Cu3LuP2 (P-3m1) was studied in DFT-PBEsol, where its single-crystal elastic constant C33 equals 168.7 GPa, its single-crystal elastic constant C44 equals 37.65 GPa, its VRH Poisson's ratio equals 0.391, its polycrystalline longitudinal sound velocity equals 4.521 km s⁻¹, its aggregate shear-wave velocity V_S equals 1.912 km s⁻¹ and its Θ_D (elastic) equals 266.9 K. CuNi2PtRu4 (P4mm) was studied in DFT-PBEsol, where its single-crystal elastic constant C33 equals 333.2 GPa, its single-crystal elastic constant C44 equals 186.2 GPa, its VRH Poisson's ratio equals 0.308, its polycrystalline longitudinal sound velocity equals 5.889 km s⁻¹, its aggregate shear-wave velocity V_S equals 3.101 km s⁻¹ and its Θ_D (elastic) equals 443.2 K.